DFT results

With GGA-PBEsol, we obtain for the band of the Zr-O stretch of O bonded to two Zn and Zr (mixed with the symmetric Zn-O stretch of O bonded to two Zn and Zr; one mode per cell) at the reacting site after the step O-ZrCl3* + H2O → O-ZrCl2(OH)* + HCl (earlier: ZrCl4 binds at O-H and loses Cl as HCl) on amorphous InGaZnO$_4$ with 6.9 OH/nm² (1.2 nm² supercell) (remark: not checked against measurements; one small patch, and a learned potential made the glass; other bonds also changed, which the equation doesn't show; the product may have lower forms; rough, from few k-points) an infrared intensity per cell, sum of the two in-plane polarizations of 120 km/mol.
Calculations on the band of the free O-H stretch of hydrogen-bonded OH2 bonded to La (one mode per cell) at the reacting site after the step La-O-H* + Hf(NMe2)4 → La-O-Hf(NMe2)3* + HNMe2 (earlier: LaCp3 binds at O-H and loses Cp as CpH, then H2O replaces the grafted group's Cp with OH, releasing CpH (twice)) on alpha-cristobalite SiO$_2$ (101) surface carrying 4.9 × 10¹⁴ single silanols/cm² (1.6 nm² supercell) with GGA-PBEsol (remark: not checked against measurements; another conformer than in r2SCAN+rVV10; other bonds also changed, which the equation doesn't show; the product may have lower forms; rough, from few k-points) yield an infrared intensity per cell, sum of the two in-plane polarizations of 51 km/mol.
With GGA-PBEsol, we obtain for the band of the wag of NH2 bonded to Hf and Si (mixed with the symmetric N-C stretch of CH3 bonded to N; one mode per cell) at the reacting site after the step N-H* + Hf(NMe2)4 → N-Hf(NMe2)3* + HNMe2 on β-Si3N4(10-10) with 4.5 NH2 and 4.5 NH per nm² (1.3 nm² cell) (remark: not checked against measurements; the product may have lower forms) an infrared intensity I$_⊥$ (per cell, field perpendicular to the surface plane) of 27 km/mol.
With GGA-PBEsol, we obtain for the band of the antisymmetric deformation of CH3 bonded to Si (2 modes per cell) at the reacting site after the step SiH3CH3(g) → SiH2CH3* + H* (at neighbouring atoms of two dimers in one row (bare Si and bare Ge)) on clean Si(001)-2×1 (2.4 nm² cell) (remark: not checked against measurements; the product may have lower forms) an infrared intensity I$_⊥$ (per cell, field perpendicular to the surface plane) of 0.1 km/mol.